HSE06+SOC run on BaCu2S2 in I4/mmm finished: intrinsic carrier concentration n_i at T = 900 K = 2.2e+16 cm^-3
r2SCAN+U run on rutile vanadium dioxide in P42/mnm finished: percent change in lattice parameter a per 1% change in volume = 0.36, Δc/c_0 in percent at a ΔV/V_0 of 1% = 0.28
r2SCAN+SOC run on half-Heusler NbIrGe, CB electrons (remark: The undoped crystal's own electrons and holes change the coefficient by 10 μV/K or more up to 10¹⁸ per cm³ at 900 K, and the second set's often at heavier doping and lower temperature too. Those values hang on the gap, and on giving electrons and holes the same relaxation time. HSE06 gives these bands a gap of 1.27 eV) finished: absolute Seebeck coefficient S(T = 900 K) at doping level N = 1e+18 cm⁻³ = -356 μV/K, absolute Seebeck coefficient S(T = 900 K) at doping level N = 1e+19 cm⁻³ = -378 μV/K, absolute Seebeck coefficient S(T = 900 K) at doping level N = 1e+20 cm⁻³ = -200 μV/K, absolute Seebeck coefficient S(T = 900 K) at doping level N = 1e+21 cm⁻³ = -90 μV/K
r2SCAN run on Sn2ClF3 in P213 finished: rms atomic displacement of tin per Cartesian direction at 0 K = 0.047 Å, rms atomic displacement of chlorine per Cartesian direction at 0 K = 0.073 Å, rms atomic displacement of fluorine per Cartesian direction at 0 K = 0.070 Å